| compound | theory | remark | ETS − EIS, with the reactants adsorbed separately as the initial state [eV] |
|---|---|---|---|
| the reaction N2H4* + Cl* → NH2NH* + HCl* on Mo(111) | optB88-vdW//rev-vdW-DF2 | the same calculation in rev-vdW-DF2 missed its lab check; freeing the products takes more than this barrier; a reactant or product has no intact minimum | 1.34 |